We ran r²SCAN on Mg2CdZn3O6 [P3m1] (-0.8% biaxial strain in the (10-10) plane) and found that its computed band gap Eg is 1.97 eV.

When tetragonal Ag₂NiCu [P4/mmm, No. 123] is calculated with rMS-RPBEl, the DOS within ~0.2 eV of EF is 0.568 states/eV per atom and the average Fermi velocity is 5.182 10⁵ m/s.

We ran GGA-PBEsol on triclinic CsSnAlF₆ [P1, No. 1] and found that its computed band gap Eg is 4.44 eV.

We ran GGA-PBEsol on orthorhombic NiO₂F [C222₁, No. 20] and found that its bulk elastic modulus is 100 GPa.